Y<sub>2</sub>PtGa<sub>8</sub> (P4/mmm) by r²SCAN -> calculated E<sub>g</sub>^SOC 0.00 eV